Calculated properties

crystal & space group & case & theory & remark & result \\
\hline
amorphous In-Ga-Zn-O (In:Ga:Zn = 10:1:1) & - & O atom (of a hydroxyl; neighbours In at 2.16 Å (which has 5 O), In at 2.29 Å (6 O), In at 2.46 Å (6 O); H at 0.972 Å; 0.97 Å from the defect) at interstitial H (charge +1; as a hydroxyl; nearest metals In at 2.7 Å, In at 2.7 Å, In at 2.7 Å, In at 3.2 Å and In at 3.2 Å) & r2SCAN with half a core hole & such values missed their lab check; a learned potential made the glass; the structure isn't a minimum in HSE06 & O K-edge XANES onset shift (same atom, with defect minus without) 2.59 eV; centre-of-gravity shift of the O K-edge absorption spectrum with respect to the same atom in the defect-free cell 1.28 eV \\
bare RuO2(110) & - & ordered monolayer of the thiol C4H10S (R-SH → RS* + H*, R = butyl, H* on a surface anion), 2.55 molecules per nm², 1 per cell & BEEF-vdW on rev-vdW-DF2 geometries & not checked against measurements; r2SCAN+rVV10's magnetism here may be an artefact & φ (uncoated substrate) 5.78 eV \\
an O vacancy in amorphous InGaZnO4 (cooled at 270 K/ps) & - & 168-atom sample no. 2 & r2SCAN + transition-state theory & a learned potential made the glass; not checked against measurements; corrected for the glass's own relaxation & log10 D$_{0}$ (cm²/s), q = +2, 100–400 °C -0.7 \\
amorphous In-Ga oxide (In:Ga = 1:2) & - & Ga atom (neighbours O at 1.75, 1.79 and 1.82 Å; nearest metal Ga at 2.84 Å; 2.15 Å from the defect) at an O vacancy (charge +2; the missing O was bonded to 2 Ga; nearest metals Ga at 2.2 Å, Ga at 2.7 Å, Ga at 2.9 Å, In at 3.4 Å and In at 3.5 Å) & HSE06 ΔSCF on r2SCAN geometries & not checked against measurements; a learned potential made the glass; without the cell's charged background, about 0.2 eV higher per unit of positive charge & ΔBE(Ga 2p) relative to the Ga mean in the defect-free film 1.15 eV \\
fluorinated (111) surface of cubic bixbyite Y$_{2}$O$_{3}$ with 3.1 bridging F atoms per nm² & - & S atom (in C2H5S; bonded to C, and to 3 Y of the surface) of reacted EtSH (split into C2H5S (on Y) and H (on O)), areal coverage of 0.52 per square nanometer & r2SCAN+rVV10 & other products may be lower & bond distance R(S–C) 1.83 Å; shortest S–Y bond length to the surface 2.94 Å; largest S(adsorbate)–Y(surface) bond distance 2.98 Å; height h above the top non-H atom of the adsorbate-free slab 0.5 Å \\
an O vacancy near the interface of amorphous SiO2 on β-Ga2O3(010) & - & 0.9 Å into the β-Ga2O3 from interface 1, at a site bonded to 3 Ga & HSE & one site in one model; a metastable level; this method missed its lab check; includes rebonding & vertical level above valence band of β-Ga2O3 (charge +1 to 0) 4.46 eV; relaxation energy after the vertical transition from charge +1 to 0 1.86 eV; vertical level above valence band of β-Ga2O3 (charge 0 to +1) 0.82 eV; relaxation energy after the vertical transition from charge 0 to +1 1.78 eV; ΔQ (+1/0) 13.0 amu^½ Å \\
α-In$_{2}$Se$_{3}$-type monolayer of Ga$_{2}$SSe$_{2}$ (Se-Ga-S-Ga-Se from the bottom) & - & lowest form kept from a search in a 1×1 cell, on the polar form's lattice, space group Amm2 & r2SCAN+rVV10 & not checked against measurements; only roughly relaxed, and may have returned to the polar or another known form & relative energy with respect to the polar structure 10.00 meV per 5-atom cell; magnitude of the potential step across it 0.00 V; height difference h between the uppermost and lowermost atomic planes 6.31 Å \\
(-111)-oriented monoclinic HfO$_{2}$ after surface hydroxylation (2.3 × 10¹⁴ terminal and 2.3 × 10¹⁴ bridging OH groups/cm²) & - & C atom (in C5H12CuSi; bonded to 3 H and Si; one of 3 alike) of the adsorbed product of the step O-H* + Cu(hfac)(vtms) → O-Cu(vtms)* + Hhfac (vtms = vinyltrimethylsilane), areal coverage of 0.76 per square nanometer & PBEsol ΔSCF on r2SCAN+rVV10 geometries & not checked against measurements; the product may have lower forms & core-level C 1s binding-energy shift (relative to C bonded to 3 H and Si in gaseous Cu(hfac)(vtms)) -0.48 eV \\
ZrC & Fm-3m & iron diffusion by exchange with a vacancy, substitutional on the Zr site, paired with V_Zr & RPBE on r2SCAN geometries & not checked against measurements; a lower path may be missing; activation energies built on it missed their lab check & activation energy for migration in three dimensions 4.09 eV; energy of the highest solute–vacancy exchange transition state above the lowest-energy solute–vacancy pair 4.09 eV \\
gaseous ScCp2(SiH3)⁻ & - & doublet, anion of: bis(cyclopentadienyl)(silyl)scandium & ωB97X-D3(BJ) & - & Hirshfeld spin population of the silyl group 0.02 \\
low quartz (SiO$_{2}$) & - & (Hf$_\text{Si}$–Hf$_\text{Si}$) defect complex, charge -1, spin 1/2, about C1 symmetry, nucleus: O with 1 Si at 1.59 Å and 1 Hf at 1.96 Å, 4.62 Å from the atom with the most spin & HSE & - & p-projected spin magnetization within the atom's PAW sphere 0.014 electrons \\
Ga-Zn-O in the amorphous phase (Ga:Zn at. ratio 1:1) & - & O atom (bonded to 2 Ga and 1 Zn at 1.81 to 1.93 Å), pristine structure from quench run 7 & HSE06 on r2SCAN geometries & such values missed their lab check; a learned potential made the glass & C_Q(¹⁷O) 5.31 MHz \\